Task: estimate the r2SCAN result for orthorhombic AlAg₅ (space group Cmmm).
Answer: cell volume per atom 16.9 Å^3/atom

Task: estimate the r2SCAN result for tetragonal AlMgCo₂ (space group I4/mmm).
Answer: cell volume per atom 12.1 Å^3/atom